At the RPBE//r²SCAN+rVV10 level, the reaction O-Sn(NMe2)3* + NH3 → O-Sn(NH2)(NMe2)2* + HNMe2 (co-reactant's ligand exchange; following O-H* + Sn(NMe2)4 → O-Sn(NMe2)3* + HNMe2; the grafted Sn is bonded to one O of the surface) on low-cristobalite SiO2(101) with 4.9 single silanol groups per square nanometre (1.63 nm² cell) (remark: not checked against measurements) shows an E_ads before reaction (negative = bound) of -0.35 eV, a reaction energy after desorption of the gaseous product, relative to the separated reactants of -0.29 eV, an energy of the separated products relative to the separated reactants, at the best site found of -0.33 eV, an energy of the adsorbed products relative to the separated reactants, before desorption of -0.04 eV and an energy of desorption of the gaseous product of -0.25 eV.

According to r²SCAN+rVV10, the reaction SiH4(g) → SiH3* + H* (dissociative adsorption; SiH3 goes to the Ge atom and H to the Si atom) at the two atoms of one dimer (bare Si and bare Ge) on 2×1 reconstruction of the clean Si(001) surface (2.36 nm² cell) (remark: not checked against measurements) has an E_ads before reaction (negative = bound) of -0.49 eV and an energy change on going from the separated reactants to the product of -1.96 eV.

According to r²SCAN+rVV10, the ligand transfer O* + CCl4 → O-CCl3* + Cl*, which hands Cl to a top Hf atom (originally bonded to 6 O) on HfO2(-111) (monoclinic phase, bare surface) (1.31 nm² cell) (remark: not checked against measurements) has an E_ads before reaction (negative = bound) of -0.85 eV.

According to rev-vdW-DF2//r²SCAN+rVV10, the ligand transfer F* + AlCl(CH3)2 → Cl* + AlF(CH3)2, which hands Cl to a top Zn atom (originally bonded to 4 F and 1 O) on fluorinated hexagonal wurtzite (P6_3mc) ZnO(10-10) with 11.9 F/nm² (1.34 nm² cell) (remark: not checked against measurements; the surface is metastable, as it has a lower form) has an E_ads before reaction (negative = bound) of -1.69 eV, a ΔE_r from isolated reactants to desorbed products of -0.79 eV, a ΔE from separated reactants to adsorbed products, prior to desorption of -2.19 eV and a ΔE_des of the gaseous product of 1.40 eV.

At the RPBE//r²SCAN+rVV10 level, the reaction O-H* + SiMe3(NMe2) → O-SiMe3* + HNMe2 (first ligand exchange) on TiN(111), with a full layer of O in the places of the next N, and H on one O in three (0.93 nm² cell) (remark: not checked against measurements) shows an E_ads before reaction (negative = bound) of 0.05 eV, a reaction energy after desorption of the gaseous product, relative to the separated reactants of 0.00 eV, an energy of the separated products relative to the separated reactants, at the best site found of -0.20 eV, an energy of the adsorbed products relative to the separated reactants, before desorption of 0.19 eV and an energy of desorption of the gaseous product of -0.19 eV.

At the RPBE//r²SCAN+rVV10 level, the reaction GaCl3(g) → GaCl2* + Cl* (dissociative adsorption) at the two atoms of the upper terrace's last dimer (bare Si and bare Si) on otherwise H-terminated Si(001)-(2×1) with rebonded SB steps (4.73 nm² cell) (remark: not checked against measurements) shows an E_ads before reaction (negative = bound) of -0.81 eV and an energy change on going from the separated reactants to the product of -2.08 eV.

At the HSE06-D3(BJ)//r²SCAN+rVV10 level, the etch step HCl(g) → Cl (on 1 Ga) + H (on 1 As) (HCl splitting its H-Cl bond, starting over Ga and As) on bare GaAs(110) (1.35 nm² cell) (remark: not checked against measurements) shows an adsorption energy E_ads before reaction (negative = exothermic) of -0.36 eV and an E_rxn (product minus isolated reactants) of -1.34 eV.

According to HSE06-D3(BJ)//r²SCAN+rVV10, the ligand transfer F* + Sn(acac)2 → acac* + SnF(acac), which hands acac to a top In atom (originally bonded to 3 O and 3 F) on fluorinated bixbyite In2O3(111), with 3.4 F per nm² (1.78 nm² cell) (remark: not checked against measurements) has an E_ads before reaction (negative = bound) of -1.59 eV, a ΔE from separated reactants to adsorbed products, prior to desorption of -2.12 eV and an energy of the separated products relative to the separated reactants, in the most stable surface configuration found of -0.65 eV.

At the RPBE//r²SCAN+rVV10 level, the etch step (*N)3SiF + CHF3(g) → (*N)2SiF2 + *N(CHF2) (CHF3 breaking the Si-N back bond) on amorphous Si3N4 with 4.3 F and 4.3 NH per nm² (at the Si that starts bonded to F at 1.58, N at 1.73, N at 1.77 and N at 1.80 Å, whose 1.73 Å bond breaks, 1.16 nm² cell) (remark: not checked against measurements; one patch of a glass that a learned potential made; one site of one small amorphous model; the surface is metastable, as it has a lower form) shows an adsorption energy E_ads before reaction (negative = exothermic) of 0.10 eV and a ΔE_r for the best of the sites examined (separated reactants to product) of 0.11 eV.

According to rev-vdW-DF2//r²SCAN+rVV10, the etch step CHF3(g) → CHF2 (on 1 Pd) + F (on 3 Pd) (CHF3 breaking its C-F bond) on adsorbate-free Pd(111) (1.05 nm² cell) (remark: not checked against measurements; its electronic state is in doubt) has an E_ads before reaction (negative = bound) of -0.17 eV and an energy change from the separated reactants to the product of 0.53 eV.

According to rev-vdW-DF2//r²SCAN+rVV10, the reaction O-TaCl4* + H2O → O-TaCl3(OH)* + HCl (co-reactant's ligand exchange; following O-H* + TaCl5 → O-TaCl4* + HCl; the grafted Ta is bonded to one O and one OH of the surface) on amorphous InGaZnO4 with an areal OH density of 6.9 groups/nm² (1.16 nm² cell) (remark: not checked against measurements; one patch of a glass that a learned potential made; other bonds change too) has an E_ads before reaction (negative = bound) of -0.95 eV.

At the HSE06-D3(BJ)//r²SCAN+rVV10 with a ωB97M-V cluster correction level, the reaction SnH4(g) → SnH3* + H* (dissociative adsorption) at the two atoms of one dimer (bare Ge and bare Ge) on otherwise H-covered Ge(001) with a (2×1) reconstruction (2.56 nm² cell) (remark: not checked against measurements) shows an E_ads before reaction (negative = bound) of -0.64 eV and an energy change on going from the separated reactants to the product of -2.17 eV.

According to RPBE//r²SCAN+rVV10, the reaction AlCH3(g) + H* → AlH(CH3)* (insertion in a surface bond) at a surface Si atom at a step's edge on H-covered 4H-SiC(000-1) with bilayer steps (2.62 nm² cell) (remark: not checked against measurements) has an E_ads before reaction (negative = bound) of 0.03 eV and an energy change on going from the separated reactants to the product of -0.56 eV.

According to r²SCAN+rVV10, the etch step CH3Cl(g) → CH3 (on 1 Si) + Cl (on 1 Si) (CH3Cl breaking its C-Cl bond) on clean CoSi2(111) surface terminated by a Si-Co-Si trilayer (1.10 nm² cell) (remark: not checked against measurements) has an E_ads before reaction (negative = bound) of -0.32 eV and an energy change from the separated reactants to the product of -2.15 eV.

According to RPBE//r²SCAN+rVV10, the ligand transfer F* + AlCl2(CH3) → Cl* + AlFCl(CH3), which hands Cl to a top Ga atom (originally bonded to 3 F and 2 O) on fluorinated beta-Ga2O3(010), 11.6 F/nm² (1.37 nm² cell) (remark: not checked against measurements; the surface is metastable, as it has a lower form) has an E_ads before reaction (negative = bound) of -1.13 eV, a ΔE_r from isolated reactants to desorbed products of -0.44 eV, a ΔE from separated reactants to adsorbed products, prior to desorption of -0.69 eV and a ΔE_des of the gaseous product of 0.25 eV.

At the RPBE//r²SCAN+rVV10 level, the reaction Si2H6(g) → SiH3* + SiH3* (dissociative adsorption) at the two atoms of one dimer (bare Si and bare Si) on otherwise H-covered Si(001)-2×1, with one Ga atom in the nearest like top site that isn't bonded to the site (no H on Ga, 2.36 nm² cell) (remark: not checked against measurements) shows an E_ads before reaction (negative = bound) of 0.17 eV and an energy change on going from the separated reactants to the product of -1.90 eV.

According to ωB97M-V//r²SCAN+rVV10, the reaction NH3(g) + Cl* → NH2* + HCl(g) (exchange with a surface group; the molecule's H atom bonds to the surface group's Cl atom, and the rest of the molecule stays on the surface) at a surface Al atom on H-terminated AlN(0001) apart from the reaction site (H on three top atoms in four, a neighbouring Al bears H, 1.00 nm² cell) (remark: not checked against measurements) has an E_ads before reaction (negative = bound) of -2.78 eV and a reaction energy after desorption of the gaseous product, relative to the separated reactants of 0.10 eV.

According to rev-vdW-DF2//r²SCAN+rVV10, the reaction H2 → H* + H* (dissociative adsorption) on bare (0001) surface of α-Al2O3 (1.37 nm² cell) (remark: not checked against measurements) has an E_ads before reaction (negative = bound) of -0.17 eV and an energy change on going from the separated reactants to the product of -0.42 eV.

At the HSE06-D3(BJ)//r²SCAN+rVV10 level, the reaction Zn(CH3)2(g) → ZnCH3* + CH3* (dissociative adsorption; ZnCH3 goes to the P atom and CH3 to the In atom) at two top atoms that surface each other across a trough (bare In and bare P) on clean (110) surface of InP (1.47 nm² cell) (remark: not checked against measurements) shows an E_ads before reaction (negative = bound) of -1.05 eV and an energy change on going from the separated reactants to the product of -1.01 eV.

According to ωB97M-V//r²SCAN+rVV10, the reaction GeH4(g) + H* → GeH3* + H2(g) (exchange with a surface group; the molecule's Ge atom gives one of its own H atoms to the leaving group, and takes the surface's) at a surface Si atom on H-covered Si0.75Ge0.25(001)-2×1, strained to the lattice of Si (−1.0%) (2.36 nm² cell) (remark: not checked against measurements; one random arrangement of the alloy) has an E_ads before reaction (negative = bound) of -0.27 eV.

At the HSE06-D3(BJ)//r²SCAN+rVV10 level, the ligand transfer O* + CF4 → O-CF3* + F*, which hands F to a top Mo atom (originally bonded to 6 O) on clean α-MoO3(010) surface (1.29 nm² cell) (remark: not checked against measurements; the slab may be too thin) shows an E_ads before reaction (negative = bound) of -0.11 eV and an energy change from the separated reactants to the product of 0.71 eV.

According to r²SCAN+rVV10, the reaction GeH4(g) → GeH3* + H* (dissociative adsorption) at the two atoms of one dimer (bare Si and bare Si) on bare Si(001)-2×1 surface with one As atom buried just below the reaction site (2.36 nm² cell) (remark: not checked against measurements) has an E_ads before reaction (negative = bound) of -0.43 eV and an energy change on going from the separated reactants to the product of -2.21 eV.

According to rev-vdW-DF2//r²SCAN+rVV10, the etch step CF4(g) → CF3 (on 1 Ni and 1 O) + F (on 1 Ni) (CF4 breaking its C-F bond) on clean NiO(100) surface (1.38 nm² cell) (remark: not checked against measurements; no Hubbard U) has an E_ads before reaction (negative = bound) of -0.17 eV and an energy change from the separated reactants to the product of -0.21 eV.

At the rev-vdW-DF2//r²SCAN+rVV10 level, the etch step *GaCl + HCl(g) → *GaCl-Cl + H (on 1 N) (HCl splitting its H-Cl bond; once the site has reacted with 1 HCl) on pristine GaN(10-10) (0.99 nm² cell) (remark: not checked against measurements) shows an adsorption energy E_ads before reaction (negative = exothermic) of -0.72 eV.

According to r²SCAN+rVV10, the etch step HF(g) → F (on 1 Ir) + H (on 1 Ir) (HF breaking its H-F bond) on adsorbate-free Ir(111) (1.02 nm² cell) (remark: not checked against measurements) has an E_ads before reaction (negative = bound) of -0.23 eV and an energy change from the separated reactants to the product of -0.31 eV.

According to r²SCAN+rVV10, the etch step COF2(g) → COF (on 1 O and 1 Zr) + F (on 1 Zr) (COF2 breaking its C-F bond) on clean (-111) face of ZrO2 in the monoclinic phase (1.33 nm² cell) (remark: not checked against measurements) has an adsorption energy E_ads before reaction (negative = exothermic) of -0.76 eV and an E_rxn (product minus isolated reactants) of -3.07 eV.

At the rev-vdW-DF2//r²SCAN+rVV10 level, the reaction AsH3(g) + CH3* → AsH2* + CH4(g) (exchange with a surface group; the molecule's H atom bonds to the surface group's C atom, and the rest of the molecule stays on the surface) at a surface Al atom on AlAs (110) surface, otherwise clean (a neighbouring As bears H, 1.36 nm² cell) (remark: not checked against measurements) shows an E_ads before reaction (negative = bound) of -0.76 eV, a reaction energy after desorption of the gaseous product, relative to the separated reactants of -0.43 eV, an energy of the adsorbed products relative to the separated reactants, before desorption of -0.63 eV and an energy of desorption of the gaseous product of 0.19 eV.

According to r²SCAN+rVV10, the reaction Ru(dmbd)(CO)3 → Ru(dmbd)(CO)2* + CO* (dissociative adsorption; dmbd = 2,3-dimethylbutadiene) on bare Pt(111) (1.07 nm² cell) (remark: not checked against measurements; its electronic state is in doubt) has an E_ads before reaction (negative = bound) of -3.08 eV, an energy change on going from the separated reactants to the product of -3.73 eV and an energy of reaction from isolated reactants to product, at the best site identified of -4.36 eV.

According to rev-vdW-DF2//r²SCAN+rVV10, the reaction AsH3(g) → AsH2* + H* (dissociative adsorption; AsH2 goes to the Si atom and H to the P atom) at the two atoms of one dimer (bare Si and bare P) on 2×1 reconstruction of the clean Si(001) surface (2.36 nm² cell) (remark: not checked against measurements; the adsorbed state is at another site) has an E_ads before reaction (negative = bound) of -0.79 eV.

According to rev-vdW-DF2//r²SCAN+rVV10, the reaction Zn(CH3)2(g) → ZnCH3* + CH3* (dissociative adsorption; ZnCH3 goes to the P atom and CH3 to the Ga atom) at the two atoms of one dimer (bare Ga and bare P) on clean GaP(001)-2×4 with mixed dimers (2.36 nm² cell) (remark: not checked against measurements) has an E_ads before reaction (negative = bound) of -0.42 eV and an energy change on going from the separated reactants to the product of -1.22 eV.